DFT (r2SCAN) predicts that BiGaInCoLa (#25) (superlattice with 2/2 periodicity) has a calculated band gap of 0.00 eV.

OFR2 predicts that a nanosheet of Co$_{2}$AsTe$_{2}$ (bilayer, 180° twist, Te on top of Te) has a work function of 4.59 eV.